Calculated properties

Within vdW-DF, the (010) face of AlBN2 (space group Pmc21) (10.1 Å film) is found to have an electron affinity χ of 3.1 eV. The (110) face of Na4H3F (space group P4/mmm) (11.8 Å film) was studied in HSE06@PBE, where its electron affinity χ equals 0.8 eV. The (10-11) face of carbon (C) (space group R-3) (3.9 Å film, hydrogen-capped) was studied in PBE, where its electron affinity χ equals 0.4 eV. Within HSE06, a two-dimensional (2D) nanosheet of MoSSe (space group P3m1) (1 layer) (remark: doubtful) is found to have an electron affinity χ of 3.4 eV. The (111) face of antifluorite rubidium selenide (space group Fm-3m) (9.2 Å film) was studied in PBE+D3(BJ), where its electron affinity χ equals 1.2 eV. The (010) surface of AlInGa4P4As2 (space group Cm) (11.9 Å film) was studied in r2SCAN, where its electron affinity χ equals 4.4 eV. Within optB88-vdW, the (11-20) face of ordered CdSe0.5Te0.5 (space group P3m1) (6.8 Å film) is found to have an electron affinity χ of 4.1 eV. Within HSE06@PBE, the (11-20) face of Mg3STe2 (space group P3m1) (10.9 Å film) is found to have an electron affinity χ of 3.1 eV. Within PBEsol, the (110) surface of 3C-SiC (space group F-43m) (9.2 Å film, hydrogen-capped) is found to have an electron affinity χ of 3.2 eV. The (11-20) face of CuInSSe (space group P3m1) (4.0 Å film) was studied in WC, where its electron affinity χ equals 4.0 eV. A (10-10) slab of magnesium telluride (MgTe) (about 7 Å thick, with S for the outermost Te) was studied in PBEsol+D4, where its electron affinity χ equals 4.0 eV. A two-dimensional (2D) nanosheet of boron arsenide (BAs) (space group P63/mmc) (4 layers) was studied in rev-vdW-DF2, where its electron affinity χ equals 5.1 eV. The (100) face of aluminum phosphate (AlPO4) (space group I-4) (10.1 Å film) was studied in HSE06@PBE, where its electron affinity χ equals 4.0 eV. Within LDA, the (100) face of θ-alumina (space group C2/m) (11.6 Å film) is found to have an electron affinity χ of 3.2 eV. Experiment gives Al2O3 (phase not stated) an electron affinity of 1.92 eV. The (100) face of lanthanum aluminate (LaAlO3) (space group I4/mcm) (8.1 Å film) was studied in PBE, where its electron affinity χ equals 2.4 eV. A (101) film of ZrO2 (about 15 Å thick, with S for the outermost O) was studied in PBE, where its electron affinity χ equals 5.0 eV.